Q: What does rev-vdW-DF2//r2SCAN+rVV10 give for the reaction [C4H9S]* + AlEt3 → Et* + [C4H9S]AlEt2 (AlEt3 = triethylaluminium) at a full inhibitor layer of butanethiol (bound by BuSH → C4H9S* + ½ H2; 6.1 per nm²), less one molecule per cell, on clean (110) facet of W (cell footprint 1.48 nm²) (remark: not checked against measurements; from a constrained structure, not a true saddle; the reference layer relaxed to a lower form)?
A: The transition-state level, with the zero of energy at the separated reactants is 0.84 eV.

Q: What does r2SCAN+rVV10 give for the reaction Ru(tmm)(CO)3 → Ru(tmm)(CO)2* + CO (Ru(tmm)(CO)3 = tricarbonyl(trimethylenemethane)ruthenium) at a full inhibitor layer of (dimethylamino)trimethylsilane (bound by SiMe3(NMe2) + H* → SiC3H9* + C2H7N; 2.5 per nm²), less one molecule per cell, on α-cristobalite SiO2(101) surface with a single-silanol density of 4.9 nm⁻² (cell footprint 1.63 nm²)?
A: The atoms-in-molecules (AIM) charge of the reacting O atom at the transition state is -1.45 e, the atoms-in-molecules (AIM) charge of the reacting Ru atom at the transition state is 0.89 e and the atoms-in-molecules (AIM) charge of the reacting C atom at the transition state is 1.14 e.

Q: What does transition-state theory on r2SCAN+rVV10 give for the reaction [O]* + Mo(CO)6 → [O]Mo(CO)5* + CO at a full inhibitor layer of acetic acid (bound by AcOH → C2H3O* + O* + ½ H2; 3.9 per nm²) on clean (110) facet of Mo (supercell area 1.54 nm², p_gas = 10 Pa) (remark: not checked against measurements; from a constrained structure, not a true saddle; the top may be a constrained point on the way into the layer; with estimated vibrations)?
A: The Ea(from adsorbed state, 250 °C) in the Arrhenius rate law is 0.84 eV, the lg(A/s⁻¹) for the forward reaction of the adsorbed reactant, T = 250 °C is 9.0, the common logarithm of the forward reaction rate coefficient (per second, from the adsorbed state) at 250 °C is 0.9, the decadic logarithm of the reverse reaction rate constant, k in s⁻¹, at 250 °C is 0.6 and the decadic logarithm of the reaction probability per incident molecule at 250 °C is -11.1.

Q: What does transition-state theory on rev-vdW-DF2//r2SCAN+rVV10 give for the reaction O-H* + LaCp3 → O-La(C5H5)2* + CpH (LaCp3 = tris(cyclopentadienyl)lanthanum) at a full inhibitor layer of aniline (bound by aniline + OH* → C6H6N* + H2O; 4.2 per nm²) on a-HfO2 slab with 6.7 surface OH per nm² (supercell area 1.19 nm², p_gas = 10 Pa) (remark: not checked against measurements; a surface atom is drawn up, over an unknown barrier; an unconfirmed saddle; one patch of a glass that a learned potential made; with estimated vibrations)?
A: The log10 of net reaction events per site per second at 150 °C, disregarding competing reactions is -24.2, the log10 of net reaction events per site per second at 250 °C, disregarding competing reactions is -20.0 and the log10 of net reaction events per site per second at 350 °C, disregarding competing reactions is -17.1.